Calculated properties

| crystal | space group | method | λ at the reflectance dip [nm] | reflectance at the dip minimum [%] |
|---|---|---|---|---|
| AlPdRuSc | Pmmm, no. 47 | r2SCAN | 400 | 42 |
| IrTi4W | P-3m1, no. 164 | r2SCAN | 410 | 49 |
| FeGeY | I4/mmm, no. 139 | r2SCAN | 430 | 38 |
| Ni4In2N | I4/mmm | r2SCAN | 560 | 40 |